Computed values

| Crystal | Case | Functional | Remark | O 1s binding energy shift without final-state effects, relative to the O average in the defect-free film [eV] | Initial-state O 1s core-level binding energy shift relative to the same atom in the defect-free structure [eV] |
|---|---|---|---|---|---|
| non-crystalline In–Ga–Zn oxide with [In]:[Ga]:[Zn] = 3:2:1 | O atom (bonded to 3 In and 1 Ga; 3.48 Å from the defect) at an O vacancy (charge +2; the missing O was bonded to 3 In; nearest metals In at 2.0 Å, In at 2.3 Å, In at 2.4 Å, Ga at 3.1 Å and Ga at 3.4 Å) | DFT (r2SCAN) | not checked against measurements; a learned potential made the glass; without the cell's charged background, about 0.2 eV higher per unit of positive charge; with the core hole its sign may differ | -0.14 | -0.02 |
| non-crystalline In–Ga–Zn oxide with [In]:[Ga]:[Zn] = 2:3:1 | O atom (bonded to 1 In and 2 Ga; 3.14 Å from the defect) at an O vacancy (charge +2; the missing O was bonded to 1 In, 2 Ga and 1 Zn; nearest metals In at 2.0 Å, Ga at 2.0 Å, Zn at 2.2 Å, Ga at 2.4 Å and Ga at 3.4 Å) | DFT (r2SCAN) | not checked against measurements; a learned potential made the glass; includes a lasting rearrangement of the glass; without the cell's charged background, about 0.2 eV higher per unit of positive charge; with the core hole its sign may differ | 0.27 | 0.65 |